First-principles data

Calculations on tetragonal scandium indium aluminum nitride (ScInAl2N4) in P4/mmm with r²SCAN yield a conduction-band effective mass of 0.34 m0.

With optB88-vdW, we obtain for tetragonal PtCu3Al4 intermetallic in P4/mmm (remark: doubtful: it includes the strain energy of another functional's geometry) an E_f of -0.4 eV atom⁻¹.

Calculations on Zr5IrIn4 in P4/mmm with PET-OMat-S (machine-learned potential) yield an E_f of -0.4 eV atom⁻¹.

With MS-PBEl, we obtain for C13H9NSe in P212121 (at 1 GPa) a calculated bandgap of 2.5 eV.

Calculations on monoclinic Hf3S5Se5Ti2 in Cm (-1% biaxial strain in the (010) plane) with HSE06+D3(BJ) yield a calculated minimum direct band gap of 0.719 eV.

Calculations on HfB12 in Fm-3m with BEEF-vdW yield a bulk elastic modulus of 238 GPa.

With r²SCAN, we obtain for Zr4C2NO in Cmmm a calculated bandgap of 0.0 eV.

Calculations on tetragonal barium nickel phosphide (Ba2NiP2) in I4/mmm (at 3 GPa) with AM05 yield a net spin moment of 0.1 μB per atom.

Calculations on FeNi2S4 in C2/m with DFT-LDA yield an electronic density of states near the Fermi level (within about 0.2 eV) of 0.782 states/eV per atom, a near-EF spin polarization of -6.56 % and a largest on-site spin moment of 0.134 Bohr magnetons.

With AM05, we obtain for tetragonal titanium tantalum ruthenium silicide (TiTaRu2Si4) in P4mm (remark: doubtful: it includes the strain energy of another functional's geometry) an E_f of -0.5 eV atom⁻¹.

With r²SCAN, we obtain for triclinic Ag3AuSb4Te4 in P-1 (P-1 order with 33% unlike pairs) (remark: doubtful: it includes the strain energy of another functional's geometry) a total-energy difference E − E(ordered Cm) of 1.265 meV/atom.

Calculations on orthorhombic BaO3Ti (+3.6% shear strain between [001] and [010]) with TASK (remark: doubtful) yield a harmonic mean of the directional hole effective masses of 1.298 m0.